Simulation summary

r2SCAN+rVV10 predicts that the band of the symmetric N-H stretch of weakly hydrogen-bonded NH2 bonded to Si (the lower in wavenumber of 2 such; 4 modes per cell) at the reacting site before the step N-H* + HfCl4 → N-HfCl3* + HCl on α-cristobalite SiO₂(101) slab bearing 4.9 NH₂ per square nanometer of surface (cell area 1.6 nm²) (remark: such values missed their lab check in r2SCAN+rVV10; one of several forms of this termination) has a harmonic wavenumber (intensity-weighted mean) of 3421 cm-1 and a harmonic wavenumber with D in place of H of 2484 cm-1.

rev-vdW-DF2 gives the band of the bend of SiH bonded to three Si (mixed with the bend of SiH bonded to Ge and two Si; 4 modes per cell) at the reacting site after the step Cl* + H* → HCl(g) (at two bonded surface atoms (Si-Cl and Ge-H)) on otherwise H-covered Si(110) (1.3 nm² cell) (remark: the product may have lower forms) a harmonic wavenumber (intensity-weighted mean) of 602 cm-1.

r2SCAN meta-GGA gives the Ta_Hf-C_O associate in m-HfO₂ (charge -2, at a 4-fold site of O, C1 symmetry, local vibrational mode: the only one) (remark: its lab check passed, but had no case like this; may lie within the host's longitudinal optical band) a harmonic wavenumber of 839 cm-1.

rev-vdW-DF2 gives the band of the N-H stretch of hydrogen-bonded NH bonded to two Si (one mode per cell) on amorphous Si3N4 with 4.3 F and 4.3 NH per nm² (cell area 1.2 nm²) (remark: such values missed their lab check in r2SCAN+rVV10; one small patch, and a learned potential made the glass) a harmonic wavenumber of 3395 cm-1.